Formula & System & Functional & Remark & Initial-state part of the Sb 3d5/2 shift (relative to Sb bonded to 3 Si in gaseous Sb(SiMe3)3) [eV] \\
\hline
hydroxylated α-cristobalite SiO2(101) (single silanols, 4.9 OH/nm²) & Sb atom (in C6H18ClSb2Si2; bonded to 2 Si and Sb) of the adsorbed product of the step O-SbCl2* + Sb(SiMe3)3 → O-SbCl(Sb(SiMe3)2)* + SiMe3Cl (earlier: SbCl3 binds at O-H and loses Cl as HCl), surface concentration Γ = 0.61 nm⁻² & r2SCAN ΔSCF on r2SCAN+rVV10 geometries & not checked against measurements; the product may have lower forms & 1.04 \\